DFT results

[r2SCAN meta-GGA] Ti2CS (P63/mmc), (11-20) surface, 6.3 Å film: specific surface energy = 2.36 J m-2